## monoclinic HfO2, substitutional C on the O site (CO), on the O site with 3 Hf neighbours at a mean 2.08 Å, net spin 0 μB at charge +4 and 1 μB at charge +3, in a metastable form at charge +3
r²SCAN results
remark: it has rearranged away from the named sites; such values missed their lab check
emission FWHM at 0 K for electron capture in charge state +4: 0.48 eV